rMS-RPBEl predicts that a (110) film of InP (about 10 Å thick, with Sb for the outermost P) has a computed min. direct gap of 0.700 eV.